First-principles data

Q: What does GGA-PBEsol give for interstitial O at an asymmetric Σ75 (3 -4 0)/(2 -11 10) GB in fcc Ir, 52.2° (MLIP stability rank 1/132 (rank 1 most stable), solute coverage 0.9 atoms/nm²) (remark: not checked against measurements)?
A: The solute segregation energy with respect to the most stable solute site in bulk Ir (negative for attraction) is -2.33 eV.